Q: What does DFT (r2SCAN) give for Ra2SmTaO6 (Fm-3m) (remark: without LO-TO splitting)?
A: The maximum zone-center phonon frequency (no LO-TO splitting) is 803 cm^-1.